Computed values

Task: estimate the r2SCAN+rVV10//rev-vdW-DF2 result for the reaction Ru(C2H5)Cp(CO)2* → RuCp(CO)2* + C2H5* on Ru(0001) precovered with 1.9 (Cp) per nm² (1.59 nm² surface supercell) (remark: the same calculation in rev-vdW-DF2 missed its lab check on clean surfaces' barriers).
Answer: intrinsic activation energy of the surface step, from the adsorbed reactant 0.67 eV, transition-state energy referenced to the vapor-phase reactant -2.64 eV and ΔΔE_TS (covered − clean, each vs. gas phase) 0.27 eV

Task: estimate the optB88-vdW//rev-vdW-DF2 result for the reaction Mo(CO)5* → Mo(CO)4* + CO* on Mo(321) (remark: the same calculation in rev-vdW-DF2 missed its lab check; the barrier may be too low, as DFT didn't follow the whole path).
Answer: intrinsic activation energy of the surface step, from the adsorbed reactant 0.10 eV